Task: estimate the HSE06 result for a Sr-for-Cs substitution (Sr_Cs) in monoclinic Cs2Ge3Te5 (C2/m) (1 out of 6).
Answer: substitutional energy -0.81 eV

Q: What does PET-OMat-S (machine-learned potential) give for Cr substituting for Ti (15-fold site) in Ti5Si3 (P63/mcm) (1 in 20)?
A: The substitutional energy is 1.30 eV.

Q: What does HSE12s give for triclinic MnAsSe2S2 (P-1)?
A: The calculated Eg is 0.00 eV.

Q: What does r2SCAN+D3(BJ) give for a 2D form of orthorhombic CaSn2S5 (Pmmn) (3L)?
A: The cleaving energy is 0.26 J m-2.